DFT results

baddeleyite-type hafnium oxide, complex of C incorporated on the O sublattice and La incorporated on the Hf sublattice (CO–LaHf), O site surrounded by 4 Hf atoms averaging 2.20 Å away, m_tot(q = -1) = 0 μB, m_tot(q = -2) = 1 μB, q = -1 not in its ground-state configuration by r2SCAN (remark: a lower electronic state was found) -> mass-weighted displacement ΔQ between the charge states (-1/-2) 2.49 amu^½ Å, largest displacement of an atom between the charge states (-1/-2) 0.15 Å
4H-silicon carbide, complex of Sc incorporated on the Si sublattice and vanadium incorporated on the Si sublattice, kk configuration on Si sites, total magnetic moment 1 μ_B for q = -1 and 2 μ_B for q = -2 by HSE06 (remark: the pair isn't bound at some charges) -> mass-weighted displacement ΔQ between the charge states (-1/-2) 0.74 amu^½ Å, largest displacement of an atom between the charge states (-1/-2) 0.12 Å